vacant oxygen site near the boundary between the Al2O3 overlayer and arsenic-terminated In0.5Ga0.5As(001), 3.6 Å into the amorphous Al2O3 from interface 2, the lower As-terminated (001) face of In0.5Ga0.5As against Al2O3, at a site bonded to 3 Al | r2SCAN (remark: one site in one model; shallow levels aren't counted; includes a wider rearrangement of the stack; a lower structure may be missing) | sole stable charge state within the In0.5Ga0.5As band gap 2 e
diffusion of the substitutional P–Ni-vacancy pair along the Σ3 (112)[1-10] STGB of CsCl-type NiAl | RPBE (remark: not checked against measurements; a path might leave an antisite behind; a lower path may exist) | barrier height for diffusive migration along [11-1] 2.43 eV
amorphous In2O3, In atom (bonded to 5 O; 2.84 Å from the defect) at interstitial H (charge +1; as a hydroxyl; nearest metals In at 2.4 Å, In at 2.7 Å, In at 2.7 Å, In at 2.8 Å and In at 2.8 Å) | r2SCAN (remark: not checked against measurements; a learned potential made the glass; without the cell's charged background, about 0.2 eV higher per unit of positive charge; with the core hole its sign may differ) | initial-state ΔBE(In 1s) vs. the In mean in the defect-free film -0.27 eV | initial-state indium 1s core-electron binding energy minus that of the same atom without the defect 0.17 eV
slab model of the orthorhombic Pca21 ZrO2 (010) surface (free-standing, 6 cation layers), lanthanum substituted for zirconium in the second cation layer, 2 La and 1 oxygen vacancy per 54 Å² (2×1) cell, bare surfaces, polar axis along c | LDA on r2SCAN+rVV10 geometries (remark: the same calculation in r2SCAN+rVV10 missed its lab check; the doped film is only metastable with the dopants in the middle) | segregation energy, E(La at site) − E(La at slab centre) -0.032 eV per La
clean InAs(110), reaction Bi (adatom) + As (top layer) → Bi (top layer) + As (adatom) (an adatom's exchange into the top layer), 1.57 nm² cell | transition-state theory on RPBE//r2SCAN+rVV10 (remark: not checked against measurements) | decadic logarithm of the kinetic constant for passing over the barrier, k in s⁻¹, at 400 °C 7.1 | decadic logarithm of the kinetic constant for passing over the barrier, k in s⁻¹, at 550 °C 8.1 | decadic logarithm of the kinetic constant for passing over the barrier, k in s⁻¹, at 700 °C 8.8
amorphous Ga-Zn oxide (Ga:Zn = 5:1), O atom (bonded to 3 Ga; 2.93 Å from the defect) at an O vacancy holding one H (charge +1; as H on metal; the missing O was bonded to 3 Ga; nearest metals Ga at 1.7 Å, Ga at 2.3 Å, Ga at 2.5 Å, Ga at 2.9 Å and Ga at 3.3 Å) | HSE06 on r2SCAN geometries (remark: such values missed their lab check; a learned potential made the glass) | NQCC C_Q for ¹⁷O 5.19 MHz
overall reaction Ni(CH2CHCH2)2(g) + 12 O3(g) → Ni(s) + 6 CO2(g) + 5 H2(g) + 12 O2(g) | rev-vdW-DF2 (remark: this method missed its lab check, putting depositions too far uphill) | ΔEel for the reaction -40.27 eV | thermodynamic driving force as ΔG of reaction at 200 °C, each gas at 1 bar -47.11 eV | thermodynamic driving force as ΔG of reaction at 300 °C, each gas at 1 bar -48.42 eV | thermodynamic driving force as ΔG of reaction at 400 °C, each gas at 1 bar -49.71 eV
monoclinic HfO2 (space group P21/c), vacancy of Hf next to a vacancy of O, on the O site with 3 Hf neighbours at a mean 2.08 Å, net spin 0 μB at charge 0 and 1 μB at charge -1, in a metastable form at charge 0 | HSE06 + one-dimensional multiphonon theory (remark: one charge is never the lowest (negative U); the carrier changes its orbital on the way; one vibration describes it poorly; the host also self-traps holes; other routes probably dominate; such values missed their lab check badly, and real capture can be far faster) | direct multiphonon-emission cross section for valence-band hole capture at 300 K, q = -1 1e-23 cm² | direct multiphonon-emission cross section for valence-band hole capture at 450 K, q = -1 1.9e-21 cm² | hole capture coefficient Cp at 300 K by direct multiphonon capture, initial charge state -1 6.6e-17 cm³/s | activation energy of the hole capture cross section near 300 K for charge state -1 0.40 eV
non-crystalline In–Ga–Zn oxide with [In]:[Ga]:[Zn] = 5:1:6, O atom (bonded to 2 In and 2 Zn; 2.63 Å from the defect) at interstitial H (charge -1; as H on metal; nearest metals Zn at 1.7 Å, In at 1.9 Å, Zn at 2.2 Å, Zn at 3.3 Å and Zn at 3.3 Å) | HSE06 on r2SCAN geometries (remark: such values missed their lab check; a learned potential made the glass; usually not the lowest form at this charge) | NQCC C_Q for ¹⁷O 2.30 MHz
non-crystalline In–Ga–Zn oxide with [In]:[Ga]:[Zn] = 4:1:1, O atom (bonded to 1 In and 2 Ga; to 2 In and 2 Ga without the defect; 2.81 Å from the defect) at an O vacancy (charge +2; the missing O was bonded to 3 In and 1 Ga; nearest metals Ga at 2.3 Å, In at 2.6 Å, In at 2.6 Å, In at 2.6 Å and Zn at 2.7 Å) | HSE06 on r2SCAN geometries (remark: such values missed their lab check; a learned potential made the glass) | NQCC C_Q for ¹⁷O 4.88 MHz
the gas-phase abstraction Pt(CH3)2(cod) + NH2 → Pt(CH2)(CH3)(cod) + NH3, cod: 1,5-cyclooctadiene | transition-state theory with Eckart tunneling on ωB97M-V//ωB97X-D3(BJ) (remark: not checked against measurements) | log₁₀ of the rate coefficient in cm³ molecule⁻¹ s⁻¹ at 100 °C in the high-pressure limit -15.7 | log₁₀ of the rate coefficient in cm³ molecule⁻¹ s⁻¹ at 200 °C in the high-pressure limit -15.3 | log₁₀ of the rate coefficient in cm³ molecule⁻¹ s⁻¹ at 300 °C in the high-pressure limit -14.9 | log₁₀ of the rate coefficient in cm³ molecule⁻¹ s⁻¹ at 400 °C in the high-pressure limit -14.7
fluorinated α-Al2O3(0001), with 15.3 bridging F per nm², then modified (O replaced by 2 F: 2.2 per nm²), recoil ejection of AlF from the surface, 13.36 eV kick of the AlF group as a whole away from the surface along its normal, attached through 4 Al-F bonds, Al 1.34 Å below the topmost atom, 1.37 nm² cell at 0 K, one trajectory, fragment = kicked atoms with any co-departing ligands, minus dropped ones | r2SCAN molecular dynamics | normal kinetic energy of the departing fragment at 7.25 fs 11.69 eV | normal kinetic energy of the departing fragment at 14.82 fs 9.00 eV | normal kinetic energy of the departing fragment at 23.25 fs 6.42 eV | normal kinetic energy of the departing fragment at 35.69 fs 3.73 eV | normal kinetic energy of the departing fragment at 48.05 fs 3.26 eV | normal kinetic energy of the departing fragment at 61.67 fs 3.20 eV
SiH2Cl2* → SiH2Cl* + Cl* step on Ni/Si-terminated NiSi(111) carrying 1.9 preadsorbed N,N'-dimethylacetamidinate (Me-amd) ligands per nm², 1.54 nm² cell, Me-amd: N,N'-dimethylacetamidinate | harmonic transition-state theory on r2SCAN+rVV10//rev-vdW-DF2 (remark: the same calculation in rev-vdW-DF2 missed its lab check on clean surfaces' barriers; the search may have missed a lower arrangement of the layer; getting through the layer probably has a higher barrier; an earlier saddle may be higher) | log10 of the reactive sticking coefficient at 300 °C, neglecting site blocking by the layer 0.0
HZO (space group Pc, no. 7), substitutional Cr on the Hf site (Cr_Hf), polar orthorhombic phase, Hf and Zr in alternate (001) planes, charge 0, spin 1, about C1 symmetry, nucleus: O with 1 Cr at 1.97 Å, 2 Zr at 2.15 to 2.28 Å and 1 Hf at 2.40 Å, 1.97 Å from the atom with the most spin | HSE06 | p contribution to the site's PAW-sphere spin magnetisation -0.037 electrons
Ti_W in free-standing monolayer Janus 2H-WSSe | rev-vdW-DF2 (remark: depends on the cell's size; such values missed their lab check) | (+1/0) donor level above the valence band -0.21 eV | (+1/0) donor level below the conduction band 1.95 eV | vacuum-referenced (+1/0) charge transition level -5.85 eV
CH2CH2OH(ads) on Ru(0001) (1.9 CH3C5H4/nm² preadsorbed), periodic surface cell of 1.59 square nanometres | rev-vdW-DF2 (remark: this method missed its lab check on clean surfaces; the clean surface's cell may differ in width) | adsorption energy difference from the bare surface (positive if weaker) 0.27 eV
zinc blende gallium phosphide (space group F-43m, no. 216), Cd–Mg complex (Cd_Ga–Mg_Ga), charge -1, spin 1/2, about Cs symmetry, nucleus: Cd with 4 P at 2.48 to 2.52 Å, part of the defect, 2.52 Å from the atom with the most spin | DD-PBE0 on HSE06 geometries (remark: the isotropic part lacks core polarization) | ¹¹¹Cd isotropic hyperfine coupling constant 110 MHz | axial part (A∥ − a_iso)/2 of the cadmium-111 hyperfine interaction -26.3 MHz
Zr(CH3CH(CH2)CH3)F3 adsorbed on Al-terminated D023-ZrAl3(110) | rev-vdW-DF2 | nearest surface Al distance from adsorbate Zr 2.91 Å | shortest zirconium-zirconium bond from adsorbate to surface 2.92 Å | nearest surface Al distance from adsorbate C 2.28 Å | nearest surface Al distance from adsorbate F 1.89 Å | Zr–C bond length in the adsorbate 2.36 Å | longest C-C bond length in the adsorbate 1.54 Å
CuAu-type InGaAs2, Be–S complex (Be_Ga–S_As), In and Ga in alternate (001) planes (the real alloy is mostly random), charge 0, atom: S with 1 Be at 2.31 Å, 1 Ga at 2.51 Å and 2 In at 2.64 Å, part of the defect | r2SCAN | net Bader charge on S in the ground state -1.03 e
amorphous gallium zinc oxide with an atomic Ga:Zn ratio of 1:1, Ga atom (bonded to 4 O at 1.78 to 1.88 Å), defect-free quenched configuration #4 | HSE06 on r2SCAN geometries (remark: such values missed their lab check; a learned potential made the glass) | ⁷¹Ga quadrupole coupling C_Q (eQV_zz/h) -16.8 MHz
clean p(2×2)-reconstructed Si0.5Ge0.5(100) surface with asymmetric dimers, O atom (in OH; bonded to H, and to Si of the surface) of reacted H2O2 (split into OH (on Ge and Si) and OH (on Si)), 0.82 nm⁻² coverage | r2SCAN ΔSCF on r2SCAN+rVV10 geometries (remark: not checked against measurements; one random arrangement of the alloy; other products may be lower) | O 1s XPS chemical shift vs. O bonded to both H and O in the free H2O2 molecule -3.73 eV | initial-state effect on the oxygen 1s binding-energy shift with respect to O bound to H and O in gas-phase H2O2 -0.77 eV | O 1s final-state shift referenced to the O bonded to O and H in H2O2(g) -2.96 eV
monoclinic ZrO2 (space group P21/c), N on O's site next to Sr on Zr's site, charge -1, at a 3-fold site of O, C1 symmetry, local vibrational mode: the only one, mainly a stretch of O-N | r2SCAN (remark: may lie within the host's longitudinal optical band) | mode kinetic energy fraction on the defect N 0.57 | fraction of the mode's kinetic energy on one O atom 1.52 Å from the defect N atom 0.32
α-cristobalite SiO2(101) with 4.9 single silanols per nm², gain peak (mostly the antisymmetric C-H stretch of CH3 bonded to N) in the infrared difference spectrum (after less before, reacting groups only, field normal to the surface, 20 cm-1 line width) of the step Zn-O-H* + Hf(NMe2)4 → Zn-O-Hf(NMe2)3* + HNMe2 (earlier: ZnMe2 binds at O-H and loses Me as CH4, then H2O replaces the grafted group's Me with OH, releasing CH4), 1.6 nm² cell | r2SCAN+rVV10 (remark: such values missed their lab check in r2SCAN+rVV10; the product may have lower forms) | ω_harm 3014 cm^-1
B3 aluminum antimonide, substitutional N on the Sb site (N_Sb) | HSE06 (remark: unreliable, as a larger cell changes the relaxation energy greatly) | dFC (hole capture, initial charge state -1) 0.08 eV
surface step AlH(CH3)2I* + Cu* → AlH(CH3)I* + Cu(CH3)* on the Al/Cu-terminated (101) surface of θ-CuAl2 | optB88-vdW//rev-vdW-DF2 (remark: the same calculation in rev-vdW-DF2 missed its lab check; a bond is so stretched that an adsorbate may be little more than its pieces; the barrier may be far too high, as the path may not begin at the reactant's lowest pose; only an estimate, as no saddle converged; further bonds break past the saddle) | reaction barrier referenced to the separately adsorbed reactants 1.04 eV
carbon (space group Fd-3m, no. 227), Al–vacancy complex (Al_C–V_C), μ_tot(q = -1) = 2 μB, μ_tot(q = -2) = 1 μB | HISS | ΔQ (-1/-2) 0.64 amu^½ Å | largest single-atom relaxation between charge states -1 and -2 0.10 Å
monoclinic gallium oxide, Al–Mg complex (Al_Ga–Mg_Ga), lowest-energy structure taken separately for each charge | HSEsol (remark: the supercell may bias an open shell's anisotropy; not checked against measurements) | min eig(Pij), elastic dipole tensor, q = +1, EF − E_VBM = 0 (positive for expansion) -0.5 eV | intermediate principal component of the defect elastic dipole in charge state +1, Fermi energy at the valence-band maximum, positive for a defect that expands the host 2.8 eV | elastic dipole tensor, max. principal value (q = +1, EF at VBM, > 0 for expansion) 4.3 eV
Si(111):H (1 H per top Si) after H → I exchange at 5.2 sites/nm², recoil ejection of I from the surface, outward normal impulse on an outermost iodine atom bound to 1 surface silicon atom, 1.15 nm² simulation cell at 0 K | r2SCAN (remark: Bader's method divides the host's own bonds unreliably) | mean partial charge from Bader analysis on the silicon attached to it before momentum transfer 0.37 e
α-quartz germanium dioxide (space group P3121, no. 152), Si–Y complex (Si_Ge–Y_Ge), charge -1, atom: Y with 4 O at 2.10 to 2.12 Å, part of the defect | r2SCAN | net Bader charge on Y in the ground state 2.24 e
acid hydrolysis of the B-O bond in B(OH)2-OSi(OH)3 (a borosilicate glass cluster model) with H3O⁺ in aqueous solution, associative pathway, 2 additional explicit waters, etchant concentration 1 mol/L | DLPNO-CCSD(T)/CBS//B3LYP-D4 plus ωB97M-V/SMD solvation (remark: this method missed its lab check; probably too high, as the hydronium must stay beside the bond) | Gibbs free energy of activation ΔG‡ at 25 °C for the greatest climb from the reactants or any previously reached minimum 73.2 kJ/mol | log10(k_Eyring/s⁻¹) per bond at 25 °C with 1 mol/L etchant 0.0
niobium nitride (space group P-6m2, no. 187), substitutional Pd on the N site (Pd_N) | RPBE on r2SCAN geometries (remark: not checked against measurements) | defect formation energy of dissolved Pd, chemical potentials set by bulk Pd and N2 8.34 eV
vacant Ga site near the interface of pseudomorphic Al0.25Ga0.75N on GaN(0001), depth 1.0 Å in GaN, interface 1 = Ga-polar (0001) GaN meeting Al0.25Ga0.75N, 4 N nearest neighbours | HSE06 (remark: one site in one model; this method missed its lab check) | (-1/-2) charge transition level above the VBM of Al0.25Ga0.75N 2.04 eV | distance below the Al0.25Ga0.75N CBM of the Fermi level at which charge states -1 and -2 have equal formation energy 1.68 eV | (-2/-3) charge transition level above the VBM of GaN 2.21 eV | distance below the GaN CBM of the Fermi level at which charge states -2 and -3 have equal formation energy 1.00 eV | (-2/-3) charge transition level above the VBM of Al0.25Ga0.75N 2.44 eV | distance below the Al0.25Ga0.75N CBM of the Fermi level at which charge states -2 and -3 have equal formation energy 1.28 eV